{"compound": "Fe2ZrGa2", "space_group": "I4/mmm", "method": "AM05", "density of electronic states g(E) within roughly 0.2 eV on either side of the Fermi level [states/eV per atom]": 0.633, "spin polarisation in the vicinity of the Fermi level [%]": -3.38, "maximum site-projected spin moment [μB]": 2.109}